{"formula": "melt-quenched amorphous InGaZnO₄ (quench rate 3 K/ps)", "case": "O atom (bonded to 2 In, 1 Ga and 1 Zn at 1.86 to 2.42 Å), defect-free, quenched sample 3", "xc": "LAK on r2SCAN geometries", "remark": "such values missed their lab check; a learned potential made the glass", "electric quadrupole coupling constant C_Q of the O-17 nucleus [MHz]": 4.79}